Formula  Space group  Theory  Calculated band gap [eV]
Ni2Zr(CN2)N2  P21/c  r2SCAN+rVV10  0.00